With HSE06 ΔSCF on r2SCAN+rVV10 geometries, we obtain for an O atom (in O2; bonded to O, and to N of the surface) of reacted O3 (split into O (on Si) and O2 (on N and Si)) on pristine β-Si3N4(0001) (areal coverage of 0.67 per square nanometer) (remark: not checked against measurements; the surface is metastable, as it has a lower form; other products may be lower; less sure, as electrons probably drifted into a level that the hole pulls down) an O 1s core-level shift with respect to O bound to another O in gaseous O3 of -2.61 eV. Calculations on the gas-phase dissociation TiCl2(OtBu)⁻ → TiCl(OtBu)⁻ + Cl with ωB97M-V//ωB97X-D3(BJ) (remark: not checked against measurements) yield an energy of dissociation at 0 K of 5.11 eV.